Computed values

SnSiO4 (Cmmm), -1% biaxial strain in the (001) plane
functional: DFT (r2SCAN)
static permittivity: 13

SnPtS3Se, sheet, +3% uniaxial strain along a shortest lattice vector
functional: PBE0@PBE
calculated band gap: 2.8 eV